Calculated properties

MgLaPd₂ [R-3m, #166], (11-20)-oriented surface, 9.0 Å thick | PBEsol | work function 3.62 eV
Fe₂Co₃Ga [P-3m1, #164], (10-10)-oriented surface, 6.9 Å thick | HSE06 | work function 4.15 eV
Cr₂Al [P-3m1, #164], (10-10)-oriented surface, 14.1 Å thick | MS-PBEl | work function 3.76 eV
Sr3Cu2Ga7 [C2/m], (100) surface, 9.1 Å film | HSE06 | work function 3.10 eV
SrMgAg₂Zn₂ [P-3m1, #164], (11-20)-oriented surface, 6.8 Å thick | r2SCAN | work function 3.47 eV
CaLaCo₄As₄ [P4/mmm, #123], (101)-oriented surface, 14.8 Å thick | PBEsol | work function 4.51 eV
Pt3Pd2Cu [P-3m1], (10-10) surface, 9.4 Å film | LDA | work function 5.58 eV
Pd₂Zn₅ [P4/mbm, #127], (100)-oriented surface, 13.1 Å thick | r2SCAN | work function 4.36 eV
TaIr₃ [R-3m, #166], (0001)-oriented surface, 11.1 Å thick | r2SCAN+SOC | work function 5.45 eV
W₂IrRh [I4/mmm, #139], (100)-oriented surface, 3.9 Å thick | r2SCAN+D3(BJ) | work function 4.51 eV
CaAuAl [P4/nmm, #129], (100)-oriented surface, 15.0 Å thick | PBEsol | work function 3.52 eV
Ir₄Rh₄Ni, film, in (110) orientation,, thickness t ≈ 11 Å (ordered-cell indices), Pd substitution at the outermost Ir sites | PBEsol | work function 5.15 eV
MgZnIn [P-6m2, #187], (11-20)-oriented surface, 13.9 Å thick | PBEsol | work function 4.10 eV
Au5CuSn6 [P-31m], (11-20) surface, 7.4 Å film | r2SCAN | work function 4.34 eV
LaCu₂GaGe [P4/nmm, #129], (100)-oriented surface, 4.2 Å thick | r2SCAN | work function 3.90 eV
CaAuAl₂ [Cmcm, #63], (001)-oriented surface, 3.5 Å thick | HSEsol | work function 3.81 eV
rock salt SnSe [Fm-3m, #225], (110)-oriented surface, 10.5 Å thick | revTPSS | work function 4.17 eV; vs experiment: SnSe (Pnma): work function 3.9 eV
PtPdNi₂ [R3m, #160], (11-20)-oriented surface, 6.7 Å thick | r2SCAN | work function 4.71 eV
TiNiP [Pnma], (001) surface, 13.7 Å film | HSE06 | work function 3.75 eV
Nb2RuTe4, (110) film, about 11 Å thick (on the ordered crystal's own axes) | PBEsol | work function 4.52 eV
WB₂ [R-3m, #166], (10-11)-oriented surface, 12.3 Å thick | PBEsol | work function 4.68 eV
TaSn₃S₆Se₂, neutral sulfur vacancy defect (site 3 of 6) in a sheet, 36-atom host supercell | EV93 (remark: doubtful) | work function 4.54 eV
YMnPdSi₂, film, in (100) orientation,, about 8 Å thick, with rhenium in place of the outermost manganese | SOGGA | work function 4.41 eV
NiAs-type CoSb, (11-20)-oriented surface, 9.6 Å thick | TM | work function 4.76 eV